r2SCAN gives Ni2MnIn [Fm-3m] a mean Bader charge (Ni) of -0.46 e, a mean Bader charge (Mn) of 0.62 e and a mean Bader charge (In) of 0.30 e.